First-principles data

gas-phase reaction Cu(EtCp) → Cu + EtCp by PBE0-D3(BJ) (remark: not checked against measurements) → bond-breaking enthalpy at 298 K 197.0 kJ mol⁻¹, reaction entropy ΔS_r (298 K, 1 bar) 130 J/(mol K)
YAG (Y3Al5O12) (space group Ia-3d), Zr on Al's site, on the 16a site with 6 O neighbours at a mean 1.92 Å by DD-RSH-CAM (remark: less sure for a partly filled d or f shell; a lower state may be missing; a charge may not be stable; the carriers may be the host's own; the host's gap may be too wide; this method missed its lab check) → E(-/0) - E_VBM 7.28 eV, E_CBM - E(-/0) 0.81 eV